Simulation summary

Compound	Symmetry	Case	Method	Remark	Result
Sc5Co2Pd4Sn2Sb3	I-4m2	-	DFT-r2SCAN	-	modulus of elasticity in shear 53 GPa; Young's modulus 137 GPa
Mg5CBi2	Cmcm	-	r2SCAN+rVV10	-	V/N 20.9 Å³ per atom
SiB2O5	Pbam	-	diffusion Monte Carlo on cohesion (with LDA's fixed nodes, against r2SCAN)	-	DMC correction to the cohesive energy -0.01 eV/atom
GdTiO3	Pnma	-	r2SCAN+U	-	incompressibility 188 GPa
BiGeS4	P2_12_12	-	r2SCAN+rVV10	-	magnetic moment 0.00 Bohr magnetons per atom
Sb2TeS2(100) surface	P2/c	-	r2SCAN+rVV10	-	ionization potential (IP) 5.41 eV
CaCo3O6	Cmcm	(310) surface	DFT-r2SCAN	-	E_vac − EF 5.91 eV
BaSnMoO6	P21/m	-	DFT-r2SCAN	-	density ρ 4.68 g/cc; decomposition energy ΔEd (compound minus competing phases) 162 meV atom⁻¹; atomisation energy per atom 5.41 eV/atom
SrIr2O5	P4_2/mnm	-	r2SCAN+rVV10	the magnetic order is undecided	magnetic moment 0.20 Bohr magnetons per atom
MgCd2TeSe2	I-4m2	light: lamp, lifetime: 1, gap: HSE06, bands: semilocal	a photovoltaic cell's simulation (drift-diffusion, with HSE06's gap and AMSET on r2SCAN's bands)	-	power conversion efficiency under lamp illumination 26.7 %; Voc (lamp illumination) 0.76 V; short-circuit current per unit incident power under lamp illumination 462 mA/W; FF under lamp light 77 %
Zn2O	P2_1	-	DFT-r2SCAN	-	formation energy -1.06 eV/atom
Y3Fe4Rh2Ge2Si4	I4/mmm	double counting: fixed, bands: pbesol, kelvin: 600	PBEsol+DMFT at 600 K with a fixed double counting	-	magnetic-ion character at the poorer band edge in DMFT, set to 0 if gapless or if a wide band determines the gap 0.00 %
BaMo2O6	Cmcm	-	DFT-r2SCAN	-	density ρ 5.63 g/cc; decomposition energy ΔEd (compound minus competing phases) 69 meV atom⁻¹; atomisation energy per atom 5.85 eV/atom; density of states at the Fermi level 0.32 per eV per atom
SnMoN	P-1	-	r2SCAN+rVV10	-	density ρ 7.93 g/cc; decomposition energy ΔEd (compound minus competing phases) 98 meV atom⁻¹; atomisation energy per atom 5.06 eV/atom; density of states at the Fermi level 0.35 per eV per atom
Ba2Fe2O5	Ama2	-	DFT-HSE06	-	calculated Eg (direct) 3.02 eV; calculated E_gap with SO coupling 3.01 eV
CrWF7	P-1	-	r2SCAN+U+rVV10	-	V/N 12.3 Å³ per atom